Simulation summary

Calculations on Al3PAs2 [Imm2, #44] with DFT-PBEsol yield a V/N of 22.1 Å³ per atom. With optB88-vdW, we obtain for a sheet of α-SnO [P4/nmm] (1 layer) a heat of formation of -1.32 eV atom⁻¹. Calculations on SnZr3O4F6 [Fm-3m, #225] with SevenNet-0 (machine-learned potential) yield a heat of formation of -3.24 eV atom⁻¹. With MACE-MPA-0 (machine-learned potential), we obtain for r-boron nitride [R3m, #160] (remark: doubtful: it includes the strain energy of another functional's geometry) a heat of formation of -1.33 eV atom⁻¹. In experiments on it, the formation enthalpy is -247.6 kJ/mol (r-BN (rhombohedral), 298 K, derived from measured w-BN to r-BN transformation enthalpy, transformation enthalpy calorimetry). With r2SCAN+D3(BJ)-ATM, we obtain for the (010) surface of W2MoN3 [Cm] (7.2 Å film) a work function of 4.55 eV. With DFT-PBE, we obtain for TaWSi4 [C2/m, #12] a DOS near E_F (about ±0.4 eV) of 0.240 states/eV per atom. With PET-OMat-S (machine-learned potential), we obtain for Sn_{As} in LiAsF6 (lithium hexafluoroarsenate(V)) [R-3, #148] (1 out of 4) (remark: doubtful: it relaxed to a cell whose proportions differ from the given one's by over 8%) a substitution energy of 1.09 eV. Calculations on Nb2CAl MAX phase [P63/mmc] with DFT-r2SCAN yield an a of 3.103 Å and a unit-cell edge length c of 13.95 Å. As measured, it has a = 3.107, c = 13.888 Å (polycrystal, aluminium-poor samples). Calculations on Bi_{Ta} in TaWS4 [P-6m2, #187] (1 out of 4) with r2SCAN+D3(BJ) yield a DOS near E_F (about ±0.4 eV) of 0.201 states/eV per atom. With DFT-PBE, we obtain for a (1 1 0)-oriented Nb2CN surface [P4/mmm, #123] (6.6 Å thick film) (remark: doubtful: it includes the strain energy of another functional's geometry) a surface energy σ of 1.33 J/m². With DFT-PBE, we obtain for the (0 0 1) surface plane of ReTe2 (rhenium ditelluride) [Pa-3, #205] (6.5 Å thick film) a DOS near E_F (about ±0.2 eV) of 0.576 states/eV per atom. With PET-OMAD-S (machine-learned potential), we obtain for InGaAl2AsSb3 [Pm] a Voigt–Reuss–Hill shear modulus of 24.41 GPa, a Young's modulus (Voigt–Reuss–Hill average) of 62.95 GPa, a maximum zone-centre vibrational frequency of the computational cell of 315.8 cm-1, a mixing energy relative to Ga2Al2AsSb3 and In2Al2AsSb3 in the Pm structure of 3.656 meV/atom, a ν_VRH of 0.289 and a Vickers hardness (empirical model) of 3.687 GPa.